DFT (r2SCAN) run on Pr2Ta2O7Cl2 (C2/m, #12) (remark: 4f moments left out) finished: net magnetic moment μ = 0.00 μ_B/atom
DFT (r2SCAN) run on CsYTa2O7 (P4/mmm, #123) finished: net magnetic moment μ = 0.00 μ_B/atom
r²SCAN+rVV10 run on Ba2Ca3Gd2Te8 (P2) finished: atomic volume = 36.1 Å3/atom
hybrid DFT (HSE06) run on IrW2Te4I3 (P312, #149) finished: calculated smallest valence-to-conduction band separation at the same k-point = 1.30 eV
DFT (PBE) run on MnSiB (Cmcm, #63) finished: maximum local magnetic moment = 1.40 Bohr magnetons, saturation magnetic polarisation Js = 0.00 T, abs(P(EF)) = 0.0 %, energetic preference for ferromagnetism over the lowest-lying alternative ordering = -16 meV per magnetic atom
DFT (r2SCAN) run on NaTiTaO5 (P21/m) finished: net magnetic moment μ = 0.00 μ_B/atom
r²SCAN+rVV10 run on KMn2Cd2P3 (R3m, #160) finished: atomic volume = 22.1 Å3/atom
DFT (r2SCAN) run on Na2AgI4 (P-1, #2) finished: calculated smallest valence-to-conduction band separation at the same k-point = 1.55 eV
DFT (r2SCAN) run on CsMnFeN2 (I-4m2, #119) finished: calculated density = 5.52 g/cm^3, cohesive energy = 3.97 eV atom⁻¹
DFT (PBE) run on CsPtTl (Pnma, #62) finished: net magnetic moment μ = 0.00 μ_B/atom
DFT (r2SCAN) run on RbNbF3 (Pm-3m) finished: E_form = -2.61 eV atom⁻¹
DFT (r2SCAN) run on Li2MnCrO4 (C2/c, #15) finished: atomic volume = 8.9 Å3/atom